Simulation summary

Task: estimate the HSE06 result for Ta₆SnCu₆SiO₂₂ (R3̄) (temperature: 300).
Answer: BTE-predicted c-direction phonon thermal conductivity κ_ph at 300 K in HSE06 2.18 W m-1 K-1

Q: What does HSE06 give for GeSi₂N₄ (P2₁/m) (temperature: 300)?
A: The BTE-predicted c-direction phonon thermal conductivity κ_ph at 300 K in HSE06 is 64.51 W m-1 K-1.